DFT results

formula & symmetry & theory & remark & result \\
\hline
H2BOF3 & P2_1/c, no. 14 & r2SCAN+rVV10 & - & enthalpy of formation -2.27 eV per atom \\
Zr5GeSb3 & P6_3/mcm, no. 193 & DFT-r2SCAN & - & average volume per atom 21.2 Å³ per atom \\
AgZn2Al intermetallic & R-3m, no. 166 & DFT-r2SCAN & - & interband part of Im ε(ω) at a photon energy of 3 eV 10; interband part of Im ε(ω) at a photon energy of 5 eV 2.2 \\
gadolinium terbium chloride GdTbCl6 & C2, no. 5 & r2SCAN+rVV10 & 4f levels left out & energy above the convex hull 58 meV atom⁻¹; ρ 3.60 g/cc; total magnetization excluding the 4f moments of terbium 7 μB per formula unit \\
barium platinum gallium silicide Ba2Pt6GaSi & R-3m, no. 166 & DFT-r2SCAN & - & average partial charge on barium by Bader partitioning 1.38 e; average partial charge on platinum by Bader partitioning -0.80 e; average partial charge on gallium by Bader partitioning 0.63 e; average partial charge on silicon by Bader partitioning 1.42 e \\
vanadium carbide V3C & Pmmn, no. 59 & DFT-r2SCAN & - & avg. Bader vol. (V) 11.8 Å3; avg. Bader vol. (C) 10.7 Å3 \\
HfIr2Au intermetallic & P4/mmm, no. 123 & DFT-r2SCAN & - & theoretical electronic band gap Eg with SOC included 0.00 eV \\
Ca2Au4ZnSn3 intermetallic & P-4m2, no. 115 & DFT-r2SCAN & - & colour parameter L* 80; a* (CIELAB colour) -3; b* value 5; chroma C* 6 \\
cobalt rhodium tantalum selenide Co2RhTa4Se12 & C2/m, no. 12 & r2SCAN+rVV10 & - & average volume per atom 21.2 Å³ per atom \\
Rb5AsS4F2 & Amm2, no. 38 & r2SCAN+rVV10 & - & energy spacing of the two uppermost valence bands 0.06 eV \\
BaZnSiO4 & Cm & r2SCAN + spin-orbit coupling & - & SOC-induced valence-band spin splitting 0.00 meV; magnitude of the conduction-band spin splitting 0.00 meV \\
Tl3BiCl6 & P42/m & r2SCAN+rVV10 & - & average volume per atom 29.0 Å³ per atom \\